DFT results

crystal	case	theory	remark	result
amorphous In2O3	O atom (bonded to 4 In; 3.61 Å from the defect) at an O vacancy (charge +2; the missing O was bonded to 3 In; nearest metals In at 2.1 Å, In at 2.1 Å, In at 2.3 Å, In at 3.5 Å and In at 3.6 Å)	HSE06 on r2SCAN geometries	such values missed their lab check; a learned potential made the glass; includes a lasting rearrangement of the glass; the sign means little, as η is near 1	¹⁷O quadrupolar coupling constant C_Q 2.43 MHz
amorphous multicomponent oxide with In, Ga and Zn cations in a mole ratio of 1:1:2	O atom (bonded to 2 In and 2 Zn; 3.46 Å from the defect) at interstitial H (charge +1; as a hydroxyl; nearest metals Zn at 2.2 Å, Zn at 2.5 Å, Zn at 2.5 Å, In at 2.7 Å and Zn at 3.1 Å)	HSE06 on r2SCAN geometries	such values missed their lab check; a learned potential made the glass	¹⁷O quadrupolar coupling constant C_Q 2.75 MHz
low-density amorphous InGaZnO₄ (5.24 g/cm³)	O atom (bonded to 2 Ga and 1 Zn at 1.77 to 1.94 Å), defect-free, melt-quenched sample 1	r2SCAN with semicore states	such values missed their lab check; a learned potential made the glass	¹⁷O quadrupolar coupling constant C_Q 4.82 MHz
amorphous gallium-zinc oxide (2:1 Ga:Zn)	O atom (bonded to 2 Ga and 2 Zn; 2.91 Å from the defect) at an O vacancy holding two H (charge 0; as two H on metals; the missing O was bonded to 3 Ga; nearest metals Ga at 1.6 Å, Ga at 2.2 Å, Ga at 3.1 Å, Zn at 3.2 Å and Ga at 3.3 Å)	LAK on r2SCAN geometries	such values missed their lab check; a learned potential made the glass	¹⁷O quadrupolar coupling constant C_Q -2.86 MHz
amorphous multicomponent oxide with In, Ga and Zn cations in a mole ratio of 4:2:3	O atom (bonded to 1 In, 1 Ga and 2 Zn; 3.86 Å from the defect) at interstitial H (charge -1; as a hydroxyl; nearest metals Zn at 2.3 Å, Ga at 2.3 Å, Zn at 2.6 Å, Zn at 2.7 Å and In at 2.7 Å)	LAK on r2SCAN geometries	such values missed their lab check; a learned potential made the glass; metals trap two of the electrons, and in HSE06 such forms are almost never as stable as charge +1	¹⁷O quadrupolar coupling constant C_Q 1.65 MHz
amorphous indium-gallium oxide (1:5 In:Ga)	O atom (bonded to 2 In and 1 Ga; 3.25 Å from the defect) at interstitial H (charge +1; as a hydroxyl; nearest metals Ga at 2.4 Å, Ga at 2.6 Å, In at 2.7 Å, Ga at 2.9 Å and Ga at 3.6 Å)	DFT-r2SCAN	such values missed their lab check; a learned potential made the glass	¹⁷O quadrupolar coupling constant C_Q 5.67 MHz; electric field gradient asymmetry parameter 0.25
amorphous In-Ga oxide (In:Ga = 2:1)	O atom (bonded to 3 In and 1 Ga; 3.12 Å from the defect) at an O vacancy holding one H (charge +1; as H on metal; the missing O was bonded to 2 In and 1 Ga; nearest metals Ga at 1.9 Å, In at 2.0 Å, In at 2.1 Å, Ga at 3.4 Å and In at 3.6 Å)	LAK on r2SCAN geometries	such values missed their lab check; a learned potential made the glass	¹⁷O quadrupolar coupling constant C_Q -1.09 MHz
amorphous In-Ga-Zn oxide (In:Ga:Zn = 3:1:2)	O atom (neighbours Zn at 1.87 Å (which has 3 O), Ga at 1.87 Å (5 O), In at 2.08 Å (5 O); 2.66 Å from the defect) at an O vacancy holding one H (charge +1; as H on metal; the missing O was bonded to 3 In and 1 Zn; nearest metals Zn at 2.0 Å, In at 2.2 Å, In at 2.5 Å, In at 2.5 Å and In at 3.6 Å)	LAK on r2SCAN geometries	such values missed their lab check; a learned potential made the glass	¹⁷O quadrupolar coupling constant C_Q 5.20 MHz; electric field gradient asymmetry parameter 0.63
amorphous multicomponent oxide with In, Ga and Zn cations in a mole ratio of 5:1:3	O atom (bonded to 4 In; to 3 In and 1 Zn without the defect; 3.42 Å from the defect) at interstitial H (charge -1; as a hydroxyl; nearest metals Ga at 2.4 Å, In at 2.4 Å, In at 2.7 Å, Ga at 2.9 Å and In at 2.9 Å)	DFT-r2SCAN	such values missed their lab check; a learned potential made the glass; the structure isn't a minimum in HSE06; metals trap two of the electrons, and in HSE06 such forms are almost never as stable as charge +1; includes a lasting rearrangement of the glass	¹⁷O quadrupolar coupling constant C_Q -2.03 MHz; electric field gradient asymmetry parameter 0.81
amorphous multicomponent oxide with In, Ga and Zn cations in a mole ratio of 4:1:1	O atom (bonded to 2 In and 2 Zn; 3.40 Å from the defect) at interstitial H (charge -1; as a hydroxyl; nearest metals Zn at 2.3 Å, Ga at 2.5 Å, In at 2.5 Å, Zn at 2.7 Å and Ga at 2.8 Å)	LAK on r2SCAN geometries	such values missed their lab check; a learned potential made the glass; it may ionize in a larger cell; metals trap two of the electrons, and in HSE06 such forms are almost never as stable as charge +1	¹⁷O quadrupolar coupling constant C_Q 1.24 MHz
amorphous gallium-zinc oxide (1:5 Ga:Zn)	O atom (bonded to 3 Zn at 1.83 to 1.95 Å), defect-free, melt-quenched sample 1	HSE06 on r2SCAN geometries	such values missed their lab check; a learned potential made the glass	¹⁷O quadrupolar coupling constant C_Q 6.51 MHz
amorphous multicomponent oxide with In, Ga and Zn cations in a mole ratio of 5:1:6	O atom (bonded to 3 In and 1 Zn; 2.68 Å from the defect) at interstitial H (charge -1; as H on metal; nearest metals In at 1.8 Å, Zn at 2.2 Å, Zn at 2.5 Å, Zn at 3.2 Å and In at 3.3 Å)	HSE06 on r2SCAN geometries	such values missed their lab check; a learned potential made the glass; usually not the lowest form at this charge	¹⁷O quadrupolar coupling constant C_Q 2.39 MHz
amorphous indium-gallium oxide (3:1 In:Ga)	O atom (bonded to 3 In and 1 Ga; to 3 In without the defect; 3.20 Å from the defect) at an O vacancy (charge 0; the missing O was bonded to 3 In and 1 Ga; nearest metals Ga at 1.5 Å, In at 1.8 Å, In at 2.4 Å, In at 3.3 Å and Ga at 3.3 Å)	HSE06 on r2SCAN geometries	such values missed their lab check; a learned potential made the glass	¹⁷O quadrupolar coupling constant C_Q -2.45 MHz
amorphous multicomponent oxide with In, Ga and Zn cations in a mole ratio of 1:3:6	O atom (bonded to 1 In, 1 Ga and 2 Zn at 1.85 to 2.23 Å), defect-free, melt-quenched sample 2	HSE06 on r2SCAN geometries	such values missed their lab check; a learned potential made the glass	¹⁷O quadrupolar coupling constant C_Q 4.24 MHz
amorphous multicomponent oxide with In, Ga and Zn cations in a mole ratio of 2:1:1	O atom (bonded to 2 In and 1 Zn; 3.15 Å from the defect) at an O vacancy (charge 0; the missing O was bonded to 3 In and 1 Zn; nearest metals Zn at 1.7 Å, In at 1.8 Å, In at 2.2 Å, In at 2.6 Å and Zn at 3.5 Å)	DFT-r2SCAN	such values missed their lab check; a learned potential made the glass	¹⁷O quadrupolar coupling constant C_Q 6.41 MHz; electric field gradient asymmetry parameter 0.25
amorphous multicomponent oxide with In, Ga and Zn cations in a mole ratio of 2:1:2	O atom (bonded to 1 In and 3 Zn; 3.57 Å from the defect) at interstitial H (charge -1; as H on metal; nearest metals Zn at 1.8 Å, In at 1.8 Å, Zn at 3.0 Å, Ga at 3.0 Å and In at 3.0 Å)	DFT-r2SCAN	such values missed their lab check; a learned potential made the glass; usually not the lowest form at this charge; includes a lasting rearrangement of the glass	¹⁷O quadrupolar coupling constant C_Q -2.08 MHz; electric field gradient asymmetry parameter 0.63